Simulation summary

Calculations on NaCa2IO6 (P21/c) with r²SCAN yield an electron effective mass along [010] of 0.67 mₑ, an electron m* at 17° relative to the a axis of 0.81 mₑ and an electron effective mass at 17° from the normal to the ab plane of 0.82 mₑ.

Calculations on Zr2AgN (Cmcm) with r²SCAN yield an optical absorption per unit volume of a small spherical particle in water between 400 and 700 nm of 19 μm²/μm³ and an optical absorption per unit volume of a small spherical particle in water between 700 and 1350 nm of 4.7 μm²/μm³.

With r2SCAN+SOC, we obtain for C15H16BrNO5 (P-1) a valence-band spin-splitting energy of 0.00 meV, a linear spin-splitting coefficient for holes of 0.00 eV Å, a conduction band spin-splitting energy of 0.00 meV and a coefficient α of the linear-in-k spin splitting in the conduction band of 0.00 eV Å.

Calculations on CaCr2O6 (C2/m) with r2SCAN+U yield a B/G of 1.30, a longitudinal wave speed c_L of 4.97 km s⁻¹, a shear wave velocity of 3.07 km s⁻¹, an average sound velocity of 3.38 km s⁻¹, a Debye characteristic temperature of 416 K and a theoretical minimum κ_L of 1.1 W/m-K.